## Ag3TaTe4 in P-43m, (100) surface
r2SCAN+rVV10 results
E_surf: 0.40 J/m2

## Ba5Ge3 in P4/ncc, (102) surface
DFT-PBEsol results
E_surf: 0.50 J/m2

## V3O7 in C2, (100) surface
DFT-r2SCAN results
E_surf: 0.24 J/m2

## Pd₇Fe₂ in Fmmm, #69, (133) surface
DFT-r2SCAN results
E_surf: 1.60 J/m2

## YLa₃O₆ in Ia3̄, #206, (111) surface
DFT-r2SCAN results
E_surf: 0.78 J/m2

## V₂Cr₂Tl₃KF₁₂ in P4̄m2, #115, (112) surface
DFT-r2SCAN results
E_surf: 0.50 J/m2

## AlGa₄BeIr₆ in P2₁, #4, (001) surface
DFT-r2SCAN results
E_surf: 1.95 J/m2

## Y₂Si₂O₇ in P4₁2₁2, #92, (102) surface
DFT-r2SCAN results
E_surf: 1.40 J/m2

## Zr₂TeI₂ in P6₃/mmc, #194, (0001) surface
r2SCAN+rVV10 results
E_surf: 0.15 J/m2

## In₄Cu₄PTe₇ in F4̄3m, #216, (100) surface
DFT-r2SCAN results
E_surf: 0.48 J/m2

## Be₃Ir₄V in Pmmn, #59, (011) surface
DFT-r2SCAN results
E_surf: 2.86 J/m2

## ZrOSe in P213, (110) surface
r2SCAN+rVV10 results
E_surf: 0.96 J/m2